[transition-state theory on r2SCAN+rVV10] amorphous HfO2 with 6.7 OH per nm², reaction O-H* + Hf(MeCp)2Me(OMe) → O-Hf(MeCp)2(OMe)* + CH4 (Hf(MeCp)2Me(OMe) = methoxo(methyl)bis(methylcyclopentadienyl)hafnium) at a full inhibitor layer of ethanol (bound by EtOH + OH* → C2H5O* + H2O; 5.9 per nm²), 1.19 nm² cell, gas at 10 Pa (remark: not checked against measurements; a higher saddle may lie on the way; a surface atom is drawn up, over an unknown barrier; an unconfirmed saddle; one patch of a glass that a learned potential made; with estimated vibrations): log10 of the forward prefactor in s⁻¹ at 250 °C, with the adsorbed state as the initial state = 10.1, log10 of the first-order rate constant for reaction of the adsorbed species, in s⁻¹, at 250 °C = -21.6